Pd7AuP2 in No. 139; r2SCAN; atomic volume 15.3 Å³ per atom